Calculated properties

## InGa5Te3Se3 (Cm), sheet, 2 layers
MS-PBEl results
remark: doubtful
ionization energy: 5.13 eV

## K1 P1 Zn1, (11-20) slab, ~8 Å thick
DFT-HSE06 results
ionization energy: 4.26 eV

## RbK2H2F (I4/mmm), (110) surface, 8.4 Å film
DFT-r2SCAN results
ionization energy: 3.79 eV

## scandium sesquitelluride (010) surface (P21/m), 6.1 Å thick
DFT-r2SCAN results
ionization energy: 5.35 eV

## As1 Ir1 Te1 (001) surface (P213), 15.4 Å thick
BLYP results
ionization energy: 4.49 eV

## ordered CdS0.5Te0.5 (100) surface (Pmn21), 13.1 Å thick
BLYP+D3 results
ionization energy: 5.24 eV

## Ag3 As1 Se4 (100) surface (Pmn21), 8.0 Å thick
DFT-PBEsol results
ionization energy: 5.02 eV

## W2MoS6 (Cm), sheet, 2 layers
r²SCAN+D3(BJ) results
remark: doubtful
ionization energy: 5.50 eV

## Pb3 S1 Se4 Sn2 (100) surface (I4/mmm), 4.2 Å thick
HSEsol results
ionization energy: 5.15 eV

## BaZrWN4 (P21/m), (110) surface, 8.0 Å film
DFT-r2SCAN results
remark: doubtful: the cells may differ in a second way, such as a distortion that only some of them made, so their differences needn't come from the stated change
ionization energy: 3.78 eV

## Bi1 P1 Sr2 Zn1 (010) surface (P21/m), 4.5 Å thick
PBEsol+D3(BJ) results
ionization energy: 4.05 eV

## Ag2 Cd1 S3 Se1 Si1 (010) surface (Cm), 11.7 Å thick
HISS+SOC results
ionization energy: 6.83 eV

## Cd1 Cu2 Ge1 S3 Se1 (010) surface (Cm), 3.9 Å thick
HSE03 results
ionization energy: 6.31 eV

## monoclinic zinc diarsenide (001) surface, 3.9 Å thick
HSE12 results
ionization energy: 5.64 eV

## ScInSe2 (R-3m), (11-20) surface, 5.8 Å film
TASK results
ionization energy: 4.28 eV

## Fe2P2O7, (010) film, about 12 Å thick, with Cr for the outermost Fe
DFT-r2SCAN results
ionization energy: 4.00 eV

## Cr1 Cu2 Se4 (P-42m), nanosheet, 2L
rev-vdW-DF2 results
ionization energy: 5.07 eV

## Cl6 Cr1 Rb1 V1 (11-20) surface (P312), 6.2 Å thick
DFT-r2SCAN results
ionization energy: 5.56 eV

## Mg3 Mn1 O4 (100) surface (I4/mmm), 6.4 Å thick
HSE12 results
remark: not the ground state; doubtful: this k-mesh is coarse for a metal
ionization energy: 3.87 eV

## Hg2 Mg1 Te4 Zn1 (11-20) surface (R3m), 6.8 Å thick
DFT-r2SCAN results
ionization energy: 5.35 eV

## lithium chloride, (110) slab, about 12 Å thick, with copper in place of the outermost lithium
DFT (LDA) results
ionization energy: 6.71 eV

## Ca1 Sn2 Te3 (11-20) surface (P-3m1), 6.7 Å thick
DFT-PBEsol results
ionization energy: 4.09 eV

## B1 K3 P2 (110) surface (C2/c), 6.2 Å thick
DFT-r2SCAN results
ionization energy: 2.94 eV

## Bi1 Sb1 Se1 Te2 (R-3m), nanosheet, 3L
MS0 results
remark: doubtful
ionization energy: 4.97 eV

## Ac1 H1 O1 (110) surface (F-43m), 6.2 Å thick
DFT-PBEsol results
ionization energy: 3.92 eV

## magnesium difluoride, (110) slab, about 10 Å thick, with chlorine in place of the outermost fluorine
DFT (LDA) results
ionization energy: 6.52 eV

## MgSnSi2O6 (R3), sheet, 2 layers
r²SCAN+rVV10 results
remark: doubtful
ionization energy: 3.68 eV

## SnSe2 (R-3m), sheet, 5 layers
PBEsol+D3(BJ) results
ionization energy: 5.87 eV

## As1 Ga3 In2 P4 (010) surface (Cm), 4.0 Å thick
DFT-PBEsol results
ionization energy: 5.42 eV

## F6 Lu1 Rb3 (010) surface (C2/m), 9.9 Å thick
DFT-PBEsol results
ionization energy: 6.63 eV

## LiRaFeF6 (P312), (11-20) surface, 8.0 Å film
DFT-HSE06 results
ionization energy: 8.59 eV

## ordered Si0.5Ge0.5 (001) surface (P4122), H-passivated thin film, t = 6.9 Å
optB86b-vdW results
ionization energy: 5.49 eV